| crystal | case | theory | remark | formation energy sensitivity to equibiaxial tensile strain in the (001) plane for the defect with charge 0, ∂E$_{form}$/∂ε [meV/%] | dE_f/dε (uniaxial stress ∥ [100], tensile ε > 0, q = 0) [meV/%] |
|---|---|---|---|---|---|
| baddeleyite-type hafnium dioxide | W-S pair ($\mathrm{W_{Hf}}$–$\mathrm{S_{O}}$), lowest-energy configuration for each charge state | DD-r2SCAN | the supercell may bias an open shell's anisotropy; not checked against measurements | -246 | -9 |